Calculated properties

In8AlGa3P12 in P1 / PET-OMAD-S (machine-learned potential) / formation energy -0.27 eV per atom
tetragonal Cs₂FI in P4/mbm / PET-MAD-S 1.6 (machine-learned potential) / formation energy -2.32 eV per atom
tetragonal PbWO₄ / PBE / formation energy -1.94 eV per atom [expt.: formation enthalpy = -268.1 kcal/mol (stolzite)]
Cu3Sn in P63/mmc / vdW-DF-cx (remark: doubtful: it includes the strain energy of another functional's geometry) / formation energy -0.03 eV per atom [expt.: Cu3Sn (orthorhombic Cu3Ti type, Pmmn): formation enthalpy = -32.8 kJ/mol]
Al2AsP in Pmc21 / PBEsol / formation energy -0.50 eV per atom
trigonal BeZn₂S₂Se in P3m1 / r²SCAN / formation energy -0.93 eV per atom
rhombohedral CoPd in R3̄m / PBE (remark: doubtful: it includes the strain energy of another functional's geometry) / formation energy 0.12 eV per atom
orthorhombic Al₂NP in Pmc2₁ / PBE / formation energy -0.83 eV per atom